DFT results

r²SCAN run on Hg3Zn3Se5Te (P3m1) finished: density = 6.756 g/cm³, mean distance to the nearest neighbour = 2.552 Å, lattice constant a = 4.225 Å, lattice constant c = 20.99 Å, mean distance from the Hg site to its 4 nearest neighbours = 2.652 Å